Simulation summary

(110) monoclinic PtNiZn3 surface in C2/c, no. 15, 8.2 Å slab | vdW-DF3-opt2 | electronic density of states near the Fermi level (within about 0.2 eV): 0.370 states/eV per atom